DFT results

aminated (001) facet of monoclinic HfO₂ with bridge sites occupied by NH₂ at 3.8 groups/nm² and OH at 3.8 groups/nm², reaction N-H* + HfCl4 → N-HfCl3* + HCl, 1.06 nm² surface unit cell, gas-phase pressure of 10 Pa / transition-state theory on ωB97M-V//r²SCAN+rVV10 (remark: r2SCAN+rVV10 missed its lab check on sticking probabilities; the slab has a lower form; with estimated vibrations) / log10 of the net rate per site in s⁻¹ at 150 °C, ignoring competing reactions: -4.1 / log10 of the net rate per site in s⁻¹ at 250 °C, ignoring competing reactions: -0.9 / log10 of the net rate per site in s⁻¹ at 350 °C, ignoring competing reactions: 1.2 / log10 of the net rate per site in s⁻¹ at 450 °C, ignoring competing reactions: 2.8
dried amorphous SiO2, with strained, exposed Si and 1.4 free OH per nm², reaction Mo(PhEt)2 → Mo(PhEt)* + PhEt (with further changes of bonds; Mo(PhEt)2 = bis(ethylbenzene)molybdenum), 1.45 nm² cell / rev-vdW-DF2//r²SCAN+rVV10 (remark: not checked against measurements; one patch of a glass that a learned potential made; the slab has a lower form) / annealed-surface reaction energy, separated reactants to separated products: -0.17 eV
bare Ru(0001) slab, reaction Hf(NMe2)4 → Hf(NMe2)3* + NMe2* (Hf(NMe2)4 = tetrakis(dimethylamido)hafnium) at a full inhibitor layer of octylphosphonic acid (bound by OctPO3H2 → PC8H18O3* + ½ H2; 5.7 per nm²), 1.57 nm² surface unit cell, gas-phase pressure of 10 Pa / transition-state theory on rev-vdW-DF2//r²SCAN+rVV10 (remark: not checked against measurements; a structure isn't fully relaxed; a surface atom is drawn up, over an unknown barrier; from a constrained structure, not a true saddle; the final products' energy is unknown; with estimated vibrations) / log10 of the net rate per site in s⁻¹ at 150 °C, ignoring competing reactions: -88.0 / log10 of the net rate per site in s⁻¹ at 250 °C, ignoring competing reactions: -72.4 / log10 of the net rate per site in s⁻¹ at 350 °C, ignoring competing reactions: -61.8
bare W(110) slab, reaction MoO2(acac)2 → C10H13MoO6* + H* (by C-H scission; MoO2(acac)2 = bis(acetylacetonato)dioxomolybdenum) at a full inhibitor layer of butanethiol (bound by BuSH → C4H9S* + ½ H2; 6.1 per nm²), 1.48 nm² surface unit cell, gas-phase pressure of 10 Pa / transition-state theory on optB88-vdW//r²SCAN+rVV10 (remark: not checked against measurements; from a constrained structure, not a true saddle; with estimated vibrations) / log10 of the surface reaction rate constant relative to the adsorbed state, k in s⁻¹, T = 250 °C: -51.6
bare TiN(100), trihydrido(trimethylamine)aluminium adsorbed on a full inhibitor layer of aniline (bound by aniline → C6H6N* + ½ H2; 4.5 per nm²), 1.78 nm² cell / rev-vdW-DF2//r²SCAN+rVV10 (remark: not checked against measurements; its electronic state is in doubt) / energy change on adsorption of the intact molecule (negative if bound): -0.30 eV